* 2H-MoS₂ (space group P6₃/mmc, #194), (P_S + N_S) complex, 2H polytype, at the measured lattice, charge 0, C3v symmetry, local vibrational mode: the 2nd highest of 2: DFT-HSE06 (remark: the structure may be metastable in r2SCAN) ω_harm 563 1/cm
* ZnTe (space group F-43m), vacancy of Te next to interstitial H, charge +1, C2v symmetry, local vibrational mode: the 3rd highest of 4 found about its light atoms, a bend or wag of H across its bonds to Zn and Zn: RPBE at r2SCAN's lattice harmonic vibrational frequency (64-site supercell, single k-point) 564 1/cm
* α-cristobalite SiO2(101) with 4.9 single silanols per nm², band of the Si-O stretch of OH bonded to Si (mixed with the bend of OH bonded to Si; motion of the slab's own bonds; the lower in wavenumber of 2 such; 2 modes per cell) at the reacting site before the step O-SiMe3* + ZrCp(NMe2)3 → O-Zr(C5H5)(NMe2)2* + SiMe3(NMe2) (earlier: SiMe3(NMe2) binds at O-H and loses NMe2 as HNMe2), 1.6 nm² cell: r2SCAN+rVV10 (remark: such values missed their lab check in r2SCAN+rVV10) intensity-weighted band centre (harmonic) 902 1/cm, harmonic freq. (deuterated, H → D) 852 1/cm
* amorphous InGaZnO₄ surface carrying 6.9 × 10¹⁴ OH/cm², band of the bend of OH bonded to Ga (one mode per cell) at the reacting site before the step O-SiH2(NHtBu)* + H2O → O-SiH2(OH)* + tBuNH2 (earlier: SiH2(NHtBu)2 binds at O-H and loses NHtBu as tBuNH2), 1.2 nm² per periodic cell: rev-vdW-DF2 (remark: such values missed their lab check in r2SCAN+rVV10; one small patch, and a learned potential made the glass) harmonic vibrational wavenumber ν̃ 840 1/cm